An unsupported nanowire of diameter 0.83 nm with its axis along [001], made of Cu-Al compound CuAl2 (I4/mcm) (18-atom Al12Cu6 repeat unit) was studied in r²SCAN (remark: not checked against measurements), where its excess energy over the bulk crystal (0 K) equals 0.639 eV/atom and its excess energy per nominal surface area (0 K) equals 1.48 J/m².
The etch step *Hf + *OH + HCl(g) + H2O(g) → *Hf-Cl + H2O(g) + H2O(g) (HCl turning OH into H2O, with H2O as the proton's relay) on hydroxylated HfO2(-111) in the monoclinic phase, with terminal OH at 2.3 per nm², bridging OH at 2.3 per nm² and H2O at 2.3 per nm² (1.31 nm² surface cell) was studied in r2SCAN+rVV10, where its zero-point correction to the co-adsorption energy of both molecules before reaction equals 0.19 eV and its zero-point correction to the reaction energy (from the separated reactants to the separated products) equals 0.03 eV.